DFT results

Q: What does r²SCAN give for an O atom (bonded to 2 In, 1 Ga and 1 Zn; 2.79 Å from the defect) at an O vacancy (charge 0; the missing O was bonded to 1 In and 2 Zn; nearest metals Zn at 1.9 Å, In at 1.9 Å, Zn at 2.3 Å, Ga at 2.8 Å and Ga at 3.0 Å) in amorphous form of InGaZnO4 (remark: not checked against measurements; a learned potential made the glass; with the core hole its sign may differ)?
A: The initial-state chemical shift of the O 1s binding energy from its mean in the defect-free film is 0.23 eV and the initial-state O 1s core-level binding energy shift relative to the same atom in the defect-free structure is -0.17 eV.